Calculated properties

An O atom (bonded to 1 In, 1 Ga and 1 Zn at 1.83 to 2.07 Å) in amorphous InGaZnO4 of low density (5.24 g/cm³) (defect-free, quenched sample 7) was studied in LAK on r²SCAN geometries (remark: such values missed their lab check; a learned potential made the glass), where its quadrupole coupling C_Q of ¹⁷O equals 5.41 MHz.